crystal; symmetry; system; theory; result; experiment
LiInPCl; P2/m, #10; at 3 GPa; DFT-PBEsol; "density ρ 4.159 g/cc; mean nearest-neighbour distance 2.516 Å; average distance from the Li site to its first coordination shell 2.549 Å"; -
AlSb (aluminum antimonide); F-43m, #216; +1.6% axial strain in the [110] direction; DFT-PBE; "density ρ 4.076 g/cc; mean nearest-neighbour distance 2.694 Å; shortest Sb–neighbor distance in the first coordination shell 2.694 Å; distance from Sb to its farthest first-shell neighbor 2.707 Å; avg. transverse strain ε_T -0.393 %"; unstrained AlSb (F-43m): density = 4.18 g/cm³ (solid at its melting point)